{"formula": "chlorine-terminated m-HfO2(-111) with a Cl surface density of 9.2 nm⁻²", "case": "top Hf atom (originally bonded to 4 O and 3 Cl) carrying 2 hfac (the surface has 2 Cl fewer), 1.31 nm² slab cell", "xc": "r²SCAN+rVV10", "remark": "includes the strain of a crowded layer", "atoms-in-molecules (AIM) Bader charge of Hf [e]": 2.71, "total Bader charge on the ligands [e]": -1.41, "distance the Hf atom is displaced outwards [Å]": 2.63, "shortest surface bond of the Hf atom [Å]": 2.04, "remaining surface coordination of the Hf atom, ligands excluded": 3}